Simulation summary

| Formula | Case | Functional | Remark | C_Q (e²qQ/h) of ²H [MHz] | EFG asymmetry parameter η |
|---|---|---|---|---|---|
| non-crystalline In–Ga–Zn oxide with [In]:[Ga]:[Zn] = 1:3:2 | H atom (of a hydroxyl; nearest O at 0.993 and 1.56 Å; its O has Zn at 1.91 Å (which has 4 O), Zn at 2.01 Å (4 O), Zn at 2.09 Å (5 O)) at interstitial H (charge +1; as a hydroxyl; nearest metals Ga at 2.3 Å, Zn at 2.4 Å, Zn at 2.4 Å, Ga at 2.7 Å and Zn at 2.7 Å) | LAK on r²SCAN geometries | such values missed their lab check, which had only other elements; a learned potential made the glass | 0.193 | 0.08 |
| underdense amorphous InGaZnO4 of density 4.75 g/cm³ | H atom (of a hydroxyl; nearest O at 0.966 and 3.04 Å; its O has Zn at 1.98 Å (which has 4 O), Zn at 2.10 Å (3 O), In at 2.54 Å (6 O)) at interstitial H (charge -1; as a hydroxyl; nearest metals Zn at 2.6 Å, Zn at 2.7 Å, In at 3.0 Å, Ga at 3.5 Å and In at 3.8 Å) | LAK on r²SCAN geometries | such values missed their lab check, which had only other elements; a learned potential made the glass; the structure isn't a minimum in HSE06; metals trap two of the electrons, and in HSE06 such forms are almost never as stable as charge +1; includes a lasting rearrangement of the glass | 0.305 | 0.02 |
| non-crystalline In–Ga–Zn oxide with [In]:[Ga]:[Zn] = 3:2:1 | H atom (neighbours In at 1.86 Å (which has 3 O), In at 1.88 Å (5 O); nearest O at 2.56 and 2.66 Å) at an O vacancy with one H 2.3 Å away (charge -1; as H on metal; the missing O was bonded to 2 In and 2 Ga; the metals nearest to the vacant site are In at 1.8 Å, Ga at 2.2 Å, In at 2.4 Å, Ga at 2.4 Å and In at 2.8 Å) | LAK on r²SCAN geometries | such values missed their lab check, which had only other elements; a learned potential made the glass; metals trap two of the electrons, and in HSE06 such forms are almost never as stable as charge +1 | 0.054 | 0.55 |
| non-crystalline In–Ga–Zn oxide with [In]:[Ga]:[Zn] = 1:1:4 | H atom (neighbours Zn at 1.67 Å (which has 3 O), In at 1.97 Å (6 O); nearest O at 2.64 and 2.68 Å) at interstitial H (charge -1; as H on metal; nearest metals Zn at 1.7 Å, In at 2.0 Å, Zn at 2.8 Å, In at 3.3 Å and Zn at 3.4 Å) | LAK on r²SCAN geometries | such values missed their lab check, which had only other elements; a learned potential made the glass; usually not the lowest form at this charge | 0.067 | 0.13 |
| non-crystalline In–Ga–Zn oxide with [In]:[Ga]:[Zn] = 2:1:1 | H atom (neighbours In at 1.75 Å (which has 4 O); nearest O at 2.59 and 2.73 Å; H at 2.29 Å) at two interstitial H from a split H2 (charge 0; as one H on metal and a hydroxyl; the metals nearest to either H are In at 1.7 Å, Zn at 2.5 Å, Ga at 2.6 Å, In at 2.6 Å and Ga at 3.0 Å) | HSE06 on r²SCAN geometries | such values missed their lab check, which had only other elements; a learned potential made the glass; the structure isn't a minimum in HSE06 | 0.054 | 0.09 |
| amorphous In-Zn oxide (In:Zn = 5:1) | H atom (neighbours Zn at 1.72 Å (which has 4 O), In at 2.05 Å (4 O); nearest O at 2.79 and 2.85 Å) at an O vacancy holding two H (charge 0; as two H on metals; the missing O was bonded to 2 In and 1 Zn; nearest metals Zn at 1.9 Å, In at 2.2 Å, In at 2.4 Å, Zn at 3.2 Å and In at 3.4 Å) | HSE06 on r²SCAN geometries | such values missed their lab check, which had only other elements; a learned potential made the glass; the structure isn't a minimum in HSE06 | 0.042 | 0.60 |
| non-crystalline In–Ga–Zn oxide with [In]:[Ga]:[Zn] = 2:1:3 | H atom (neighbours Zn at 1.76 Å (which has 3 O), In at 1.84 Å (4 O); nearest O at 2.79 and 2.80 Å) at an O vacancy holding one H (charge +1; as H on metal; the missing O was bonded to 2 In and 2 Zn; nearest metals Zn at 1.8 Å, In at 2.0 Å, In at 2.5 Å, Zn at 2.7 Å and In at 3.5 Å) | DFT-r2SCAN | such values missed their lab check, which had only other elements; a learned potential made the glass | 0.074 | 0.01 |
| amorphous In-Ga-Zn oxide (In:Ga:Zn = 4:1:1) | H atom (neighbours In at 1.85 Å (which has 4 O), In at 2.09 Å (5 O); nearest O at 2.69 and 2.76 Å) at interstitial H (charge -1; as H on metal; nearest metals In at 1.8 Å, In at 2.1 Å, Zn at 3.0 Å, In at 3.1 Å and In at 3.4 Å) | DFT-r2SCAN | such values missed their lab check, which had only other elements; a learned potential made the glass; usually not the lowest form at this charge | 0.049 | 0.29 |